Computed values

aqueous OH⁻ attack on the Sn-O bond joining Sn(CH3)2(OH) and OSn(OH)2CH3 in a tin-oxo resist cluster model, 3 further explicit waters, etchant at 1 mol/L, hydrolysis
functional: ωB97M-V/SMD//B3LYP-D4
remark: this method missed its lab check; includes the metal's uptake of water; the metal may hold too few waters; forms with a further bridge, which can be much lower, were left out
electronic energy of the reactant complex relative to the isolated reactants: -119.0 kJ/mol
ΔE_elec of the product complex vs. separated reactants: -106.7 kJ/mol

aqueous cleavage of the Si-O bond of Si(OH)3-OGe(OH)3 (a cluster model of SiGe's oxide) by HF with H3PO4, 3 further explicit waters, etchant at 1 mol/L, its parts already together, associative path
functional: ωB97M-V/SMD//B3LYP-D4
remark: this method missed its lab check
electronic energy of the reactant complex relative to the isolated reactants: -59.4 kJ/mol
E_el(TS1) − E_el(separated reactants) for Si–F bond formation with H transfer: -23.4 kJ/mol
ΔE_elec of the first intermediate (adduct) vs. separated reactants: -60.6 kJ/mol
second-step (H transfer) transition-state electronic energy relative to the reactants at infinite separation: -51.6 kJ/mol
electronic energy of the second intermediate (adduct) relative to the isolated reactants: -66.5 kJ/mol
electronic energy of the third transition state (Si–O bond breaking) with respect to the separated reactants: -55.9 kJ/mol

aqueous Zr(OH)3-OZr(OH)3 + HF2⁻ reaction (Zr–O cleavage, ZrO2 cluster model), no further explicit waters, etchant at 1 mol/L, a path on which the metal first binds the new group
functional: ωB97M-V/SMD//B3LYP-D4
remark: this method missed its lab check; includes the metal's uptake of water; the metal may hold too few waters; with so few waters the separated reactants lie too high, so the etchant seems too reactive; forms with a further bridge, which can be much lower, were left out
electronic energy of the reactant complex relative to the isolated reactants: -49.3 kJ/mol
E_el(TS1) − E_el(separated reactants) for Zr–F bond formation with H transfer: -45.8 kJ/mol
electronic energy of the 1st intermediate (target bond intact, non-water ligand added to the metal) minus the sum of the electronic energies of the isolated reactants: -116.7 kJ/mol
ΔE‡_elec (separated reactants → TS2, Zr–F bond formation): -92.3 kJ/mol
electronic energy ΔE of intermediate 2 measured from the isolated reactants, with the bond retained and a new non-aqua ligand on the metal: -168.6 kJ/mol
electronic energy of the hydrogen-transfer transition state (TS3) referenced to the infinitely separated reactants: -97.0 kJ/mol

Si-Si bond rupture of Si(OH)F-Si under attack by water (with help from H3PO4) in aqueous solution, on an edge of a ten-atom cage of silicon with H caps, as on a (100) face (cluster model), 3 further explicit waters, etchant at 1 mol/L, associative path
functional: ωB97M-V/SMD//B3LYP-D4
remark: this method missed its lab check
electronic energy of the reactant complex relative to the isolated reactants: -48.0 kJ/mol
E_el(TS1) − E_el(separated reactants) for Si–O bond formation with H transfer: 4.1 kJ/mol
ΔE_elec of the first intermediate (adduct) vs. separated reactants: 1.5 kJ/mol
electronic energy of the second transition state (Si–Si bond breaking) with respect to the isolated reactants: 26.5 kJ/mol
E_elec rel. to isolated reactants (2nd intermediate, bond broken, new group on centre): 3.0 kJ/mol
electronic energy of the hydrogen-transfer transition state (TS3) referenced to the infinitely separated reactants: 18.6 kJ/mol

the aqueous cleavage of the Si-O bond of SiF3-OSiH3 (a cluster model of SiO2) by OH⁻, 4 further explicit waters, etchant at 1 mol/L, associative path
functional: ωB97M-V/SMD//B3LYP-D4
remark: this method missed its lab check
electronic energy of the reactant complex relative to the isolated reactants: -24.9 kJ/mol
ΔE_elec of the first intermediate (adduct) vs. separated reactants: -157.7 kJ/mol
ΔE‡_elec (separated reactants → TS2, Si–O bond formation): -122.2 kJ/mol
electronic energy of the second intermediate (adduct) relative to the isolated reactants: -138.5 kJ/mol
E(TS3) − E(separated reactants) for the step with 2 H transfers: -93.4 kJ/mol
ΔE(IM3, adduct) relative to separated reactants: -99.2 kJ/mol

oxidation of the Si–Ge bond in the SiGe cluster model Si(GeH3)(SiH3)(OH)-GeH3 by H2O2 in aqueous solution, 3 further explicit waters, etchant at 1 mol/L, multistep oxidation
functional: ωB97M-V/SMD//B3LYP-D4
remark: this method missed its lab check
electronic energy of the reactant complex relative to the isolated reactants: -37.0 kJ/mol
E_el(TS1) − E_el(separated reactants) for Si–O bond formation with H transfer: 19.0 kJ/mol
adduct-intermediate electronic energy measured from the reactants at infinite separation: 16.9 kJ/mol
electronic energy of the second transition state relative to the separated reactants (Ge-O forms, Si-Ge breaks, O-O breaks and 4 H transfers): 42.5 kJ/mol
ΔE_elec of the product complex vs. separated reactants: -487.6 kJ/mol

aqueous SiH3-H + H2O reaction (Si–H cleavage assisted by NH3), 3 further explicit waters, etchant at 1 mol/L, associative path
functional: ωB97M-V/SMD//B3LYP-D4
remark: this method missed its lab check
electronic energy of the reactant complex relative to the isolated reactants: -14.4 kJ/mol
E_el(TS1) − E_el(separated reactants) for Si–O bond formation with H transfer: 28.3 kJ/mol
ΔE_elec of the first intermediate (adduct) vs. separated reactants: 17.7 kJ/mol
E_elec rel. to isolated reactants (2nd intermediate, bond broken, new group on centre): 37.8 kJ/mol
electronic energy of the hydrogen-transfer transition state (TS3) referenced to the infinitely separated reactants: 39.8 kJ/mol
ΔE_elec of the product complex vs. separated reactants: -60.1 kJ/mol

the aqueous cleavage of the Si-O bond of Si(OH)3-OH by HF2⁻, 4 further explicit waters, etchant at 1 mol/L, associative path
functional: ωB97M-V/SMD//B3LYP-D4
remark: this method missed its lab check
electronic energy of the reactant complex relative to the isolated reactants: -57.8 kJ/mol
E_el(TS1) − E_el(separated reactants) for Si–F bond formation with H transfer: -20.2 kJ/mol
ΔE_elec of the first intermediate (adduct) vs. separated reactants: -38.7 kJ/mol
second-step (H transfer) transition-state electronic energy relative to the reactants at infinite separation: -37.3 kJ/mol
electronic energy of the second intermediate (adduct) relative to the isolated reactants: -53.7 kJ/mol
electronic energy of the third transition state (Si–O bond breaking) with respect to the separated reactants: -44.7 kJ/mol

aqueous cleavage of the Si-O bond of Si(C2H5)(CH3)2-OSiH3 (a cluster model of a silylated oxide or low-k film) by water (helped by H3PO4), 3 further explicit waters, etchant at 1 mol/L, direct path with no adduct
functional: ωB97M-V/SMD//B3LYP-D4
remark: this method missed its lab check
electronic energy of the reactant complex relative to the isolated reactants: -45.1 kJ/mol
electronic energy of the transition state relative to the separated reactants (Si-O forms, Si-O breaks and 2 H transfers): 33.1 kJ/mol
ΔE_elec of the product complex vs. separated reactants: -25.9 kJ/mol

the aqueous oxidation of the Si-Ge bond of SiH2(OH)-GeH3 (a cluster model of SiGe) by H2O2 with HF, 3 further explicit waters, etchant at 1 mol/L, its parts already together, multistep oxidation
functional: ωB97M-V/SMD//B3LYP-D4
remark: this method missed its lab check
electronic energy of the reactant complex relative to the isolated reactants: -30.2 kJ/mol
ΔE_el(separated reactants → TS1, Si–O formation + 5 H transfers): 17.2 kJ/mol
adduct-intermediate electronic energy measured from the reactants at infinite separation: -14.5 kJ/mol
electronic energy of the second transition state relative to the separated reactants (Ge-O forms, Si-Ge breaks, O-O breaks and 3 H transfers): 38.7 kJ/mol
ΔE_elec of the product complex vs. separated reactants: -505.4 kJ/mol

Si–Ge bond cleavage in SiH3-GeH3 (SiGe cluster model) by HF2⁻ and NH4⁺ in aqueous solution, 3 further explicit waters, etchant at 1 mol/L, its parts already together, associative path
functional: ωB97M-V/SMD//B3LYP-D4
remark: this method missed its lab check
electronic energy of the reactant complex relative to the isolated reactants: -20.6 kJ/mol
ΔE_el(separated reactants → TS1, Si–F formation + 2 H transfers): 22.9 kJ/mol
ΔE_elec of the first intermediate (adduct) vs. separated reactants: 9.1 kJ/mol
E_elec rel. to isolated reactants (2nd intermediate, bond broken, new group on centre): 25.4 kJ/mol
electronic energy of the hydrogen-transfer transition state (TS3) referenced to the infinitely separated reactants: 37.0 kJ/mol
ΔE_elec of the product complex vs. separated reactants: -109.6 kJ/mol

the aqueous cleavage of the Si-O bond of Si(OH)3-OH by water (helped by H2PO4⁻), 3 further explicit waters, etchant at 1 mol/L, associative path
functional: ωB97M-V/SMD//B3LYP-D4
remark: this method missed its lab check
electronic energy of the reactant complex relative to the isolated reactants: -52.9 kJ/mol
E_el(TS1) − E_el(separated reactants) for Si–O bond formation with H transfer: -3.5 kJ/mol
ΔE_elec of the first intermediate (adduct) vs. separated reactants: -5.7 kJ/mol
second-step (H transfer) transition-state electronic energy relative to the reactants at infinite separation: -0.7 kJ/mol
electronic energy of the second intermediate (adduct) relative to the isolated reactants: -18.0 kJ/mol
electronic energy of the third transition state (Si–O bond breaking) with respect to the separated reactants: -9.2 kJ/mol